DFT results

Calculations on monoclinic Sc2PtSi [No. 11] with r2SCAN yield an EFG Vzz (Si) of 2.04 ×10²¹ V/m² and a ηQ(Si) of 0.71.
Calculations on MgTiNiPt [F-43m] with r2SCAN yield an average QTAIM charge of Mg of 1.60 e, an average QTAIM charge of Ti of 1.50 e, an average QTAIM charge of Ni of -0.80 e and an average QTAIM charge of Pt of -2.30 e.